DFT results

When a C atom (in a molecule with no bond to the surface; bonded to 3 H and C) of intact adsorbed HNEtMe on amorphous SiO2 with 4.1 OH groups/nm² (at a coverage of 0.69/nm²) is calculated with HSE06 ΔSCF on r2SCAN+rVV10 geometries (remark: not checked against measurements; one small patch, and a learned potential made the glass; the surface is metastable, as it has a lower form; at best metastable, as a reacted form is lower), the core-level C 1s binding-energy shift (relative to C bonded to 3 H and C in gaseous HNEtMe) is -0.45 eV.
We ran r2SCAN ΔSCF on r2SCAN+rVV10 geometries on a C atom (bonded to O and 2 C; one of 2 alike) of intact adsorbed acetylacetone (enol) on Ru(0001) with a quarter monolayer of atomic oxygen adsorbed at hcp hollows in a (2×2) arrangement (at a coverage of 0.99/nm²) (remark: not checked against measurements) and found that its core-level C 1s binding-energy shift (relative to C bonded to O and 2 C in gaseous Hacac, C-O 1.25 Å, C-C 1.43 to 1.50 Å, after adding the adsorbate-free surface's work function) is -1.79 eV, its initial-state part of the C 1s shift (relative to C bonded to O and 2 C in gaseous Hacac, C-O 1.25 Å, C-C 1.43 to 1.50 Å, after adding the adsorbate-free surface's work function) is 1.55 eV and its final-state (screening) part of the C 1s shift (relative to C bonded to O and 2 C in gaseous Hacac, C-O 1.25 Å, C-C 1.43 to 1.50 Å, after adding the adsorbate-free surface's work function) is -3.34 eV.
When a C atom (in C11H10Co2O5; bonded to H, C and Co, and to Pt of the surface) of the adsorbed product of the step CCTBA → CO* + C11H10Co2O5* (CCTBA dissociates at its Co-C bond) on clean Pt(111) (at a coverage of 0.94/nm²) is calculated with RPBE ΔSCF on r2SCAN+rVV10 geometries (remark: not checked against measurements; the program warned about the relaxation's electronic state; the product may have lower forms), the core-level C 1s binding-energy shift (relative to C bonded to H, C and 2 Co in gaseous CCTBA, after adding the adsorbate-free surface's work function) is -1.01 eV.
We ran HSE06 ΔSCF on r2SCAN+rVV10 geometries on a C atom (in C2H6GaO; bonded to 3 H and Ga) of the adsorbed product of the step O-GaMe2* + N2O → O-GaMe(OMe)* + N2 (earlier: GaMe3 binds at O-H and loses Me as CH4) on hydroxylated β-Ga2O3(010), with 5.8 terminal OH and 5.8 bridging OH per nm² (coverage 0.73 per nm²) (remark: not checked against measurements; the product may have lower forms) and found that its core-level C 1s binding-energy shift (relative to C bonded to 3 H and Ga in gaseous GaMe3) is 0.13 eV.
When a C atom (in C5H12CuSi; bonded to 2 H, C and Cu) of the adsorbed product of the step O-H* + Cu(hfac)(vtms) → O-Cu(vtms)* + Hhfac (vtms = vinyltrimethylsilane) on monoclinic HfO2(-111) hydroxylated to 2.3 bridged and 2.3 terminal OH groups/nm² (at a coverage of 0.76/nm²) is calculated with HSE06 ΔSCF on r2SCAN+rVV10 geometries (remark: not checked against measurements; the product may have lower forms), the core-level C 1s binding-energy shift (relative to C bonded to 2 H, C and Cu in gaseous Cu(hfac)(vtms)) is -0.81 eV.
We ran HSE06 ΔSCF on r2SCAN+rVV10 geometries on a C atom (in C11H10Co2O5; bonded to 2 C and 2 Co) of the adsorbed product of the step CCTBA → CO* + C11H10Co2O5* (CCTBA dissociates at its Co-C bond) on bare α-Al2O3(0001) (coverage 0.73 per nm²) (remark: not checked against measurements; the product may have lower forms) and found that its core-level C 1s binding-energy shift (relative to C bonded to 2 C and 2 Co in gaseous CCTBA) is -0.56 eV.
We ran r2SCAN ΔSCF on r2SCAN+rVV10 geometries on a C atom (bonded to H and 2 C; one of 5 alike) of intact adsorbed PhSH on Mo(110), with half a layer of O in threefold hollows (2×1) (coverage 0.89 per nm²) (remark: not checked against measurements) and found that its core-level C 1s binding-energy shift (relative to C bonded to H and 2 C in gaseous PhSH, a mean over 5 such atoms, after adding the adsorbate-free surface's work function) is -0.73 eV, its initial-state part of the C 1s shift (relative to C bonded to H and 2 C in gaseous PhSH, a mean over 5 such atoms, after adding the adsorbate-free surface's work function) is 1.21 eV and its final-state (screening) part of the C 1s shift (relative to C bonded to H and 2 C in gaseous PhSH, a mean over 5 such atoms, after adding the adsorbate-free surface's work function) is -1.94 eV.
We ran r2SCAN ΔSCF on HSE06 geometries on a C atom (bonded to 1 H at 1.09 Å and 3 Si at 1.86 to 1.90 Å; bonded to the added H; 2.2 Å into the 4H-SiC from the interface) at a Si vacancy with added 2 H (charge 0; 2.1 Å into the 4H-SiC from the interface) in a stack of SiO2/4H-SiC(11-20) (remark: atoms' shifts narrowly missed their lab check; one small model of the interface) and found that its core-level C 1s binding-energy shift (relative to the same atom without the defect) is -0.03 eV.
When a C atom (bonded to N and 3 C; C-N 1.48 Å, C-C 1.52 to 1.53 Å) of intact adsorbed SiH2(NHtBu)2 on bare Si(100), with buckled dimers (p(2×2)) (coverage 0.42 per nm²) is calculated with PBEsol ΔSCF on r2SCAN+rVV10 geometries (remark: not checked against measurements; at best metastable, as a reacted form is lower), the core-level C 1s binding-energy shift (relative to C bonded to N and 3 C in gaseous SiH2(NHtBu)2) is -0.13 eV.
We ran PBEsol ΔSCF on r2SCAN+rVV10 geometries on a C atom (bonded to O and 2 C, and to N of the surface) of intact adsorbed hexafluoroacetylacetone (enol) on clean GaN(10-10) (at a coverage of 1.01/nm²) (remark: not checked against measurements; at best metastable, as a reacted form is lower) and found that its core-level C 1s binding-energy shift (relative to C bonded to O and 2 C in gaseous Hhfac, 1.23, 1.43 and 1.54 Å from its heavy neighbours) is -1.53 eV.
We ran PBEsol ΔSCF on r2SCAN+rVV10 geometries on a C atom (bonded to 3 H and C; one of 4 alike) of intact adsorbed SiH2(NEt2)2 on (-111)-oriented monoclinic ZrO2 after surface hydroxylation (4.5 × 10¹⁴ OH/cm² in bridging sites) (at a coverage of 0.75/nm²) (remark: not checked against measurements; a bond of the surface opens) and found that its core-level C 1s binding-energy shift (relative to C bonded to 3 H and C in gaseous SiH2(NEt2)2) is -0.64 eV.
When a C atom (in C3H8O2Ti; bonded to H, O and 2 C) of the adsorbed product of the step (O)2Ti(OiPr)2* + H2O → (O)2Ti(OH)(OiPr)* + iPrOH (earlier: Ti(OiPr)4 binds at O-H and loses OiPr as iPrOH, then the grafted group loses OiPr as iPrOH to another O-H) on OH-terminated anatase TiO2(001) (4.7 terminal OH nm⁻²) (at a coverage of 0.78/nm²) is calculated with HSE06 ΔSCF on r2SCAN+rVV10 geometries (remark: not checked against measurements; the real surface's full reconstruction is left out; the product may have lower forms), the core-level C 1s binding-energy shift (relative to C bonded to H, O and 2 C in gaseous Ti(OiPr)4) is -0.15 eV.
When a C atom (bonded to H, 2 C and Ru; one of 7 alike) of intact adsorbed RuCp2 on bare (0001) face of beta-Si3N4 (at a coverage of 0.67/nm²) is calculated with PBEsol ΔSCF on r2SCAN+rVV10 geometries (remark: not checked against measurements; the surface is metastable, as it has a lower form; partly dissociated, with a bond stretched by over 18%), the core-level C 1s binding-energy shift (relative to C bonded to H, 2 C and Ru in gaseous RuCp2) is 0.66 eV.
We ran RPBE ΔSCF on r2SCAN+rVV10 geometries on a C atom (bonded to H and 2 C; one of 2 alike) of intact adsorbed CoCp2 on pristine NiSi(010) in the Pnma setting with b as the smallest lattice parameter (at a coverage of 0.89/nm²) (remark: not checked against measurements; the thin slab distorts; the surface is metastable, as it has a lower form; partly dissociated, with a bond stretched by over 18%; a bond of the surface opens) and found that its core-level C 1s binding-energy shift (relative to C bonded to 4 H in gaseous CH4, after adding the adsorbate-free surface's work function) is -2.17 eV.
We ran r2SCAN ΔSCF on r2SCAN+rVV10 geometries on a C atom (bonded to H, C and 2 Co, and to Ir of the surface) of intact adsorbed dicobalt hexacarbonyl tert-butylacetylene on (2×2)-O_fcc/Ir(111) at θ_O = 0.25 (at a coverage of 0.98/nm²) (remark: not checked against measurements; at best metastable, as a reacted form is lower) and found that its core-level C 1s binding-energy shift (relative to C bonded to H, C and 2 Co in gaseous CCTBA, after adding the adsorbate-free surface's work function) is -0.18 eV.
We ran PBEsol ΔSCF on r2SCAN geometries on a pair made of a Be-for-B substitution and a C-for-B substitution (Be(B)–C(B)) in h-boron nitride [P63/mmc] (at the measured lattice, charge 0, atom: C with 3 N at 1.33 to 1.39 Å, part of the defect) (remark: such values missed their lab check) and found that its core-level C 1s binding-energy shift (relative to C on N's site at charge -1) is 8.46 eV.
We ran HSE06 ΔSCF on r2SCAN+rVV10 geometries on a C atom (bonded to 2 H, O and C; one of 4 alike) of intact adsorbed Si(OEt)4 on clean MgO(100) (at a coverage of 0.71/nm²) (remark: not checked against measurements) and found that its core-level C 1s binding-energy shift (relative to C bonded to 2 H, O and C in gaseous Si(OEt)4) is -1.04 eV.
We ran r2SCAN ΔSCF on r2SCAN+rVV10 geometries on a C atom (in C2H6N; bonded to 3 H and N; C-N 1.45 Å) of reacted ZrCp(NMe2)3 (split into C9H17N2Zr (on Al and N) and C2H6N (on Al)) on clean AlN(10-10) (at a coverage of 0.59/nm²) (remark: not checked against measurements; other products may be lower) and found that its core-level C 1s binding-energy shift (relative to C bonded to 3 H and N in gaseous ZrCp(NMe2)3) is -0.83 eV, its initial-state part of the C 1s shift (relative to C bonded to 3 H and N in gaseous ZrCp(NMe2)3) is 0.17 eV and its final-state (screening) part of the C 1s shift (relative to C bonded to 3 H and N in gaseous ZrCp(NMe2)3) is -1.00 eV.